Simulation summary

cubic Ba1 La2 O4 in #227 by DFT-HSE06 => calculated minimum direct energy gap 4.86 eV, mass per unit volume 5.56 g/cc, decomposition energy (negative if stable) -2 meV per atom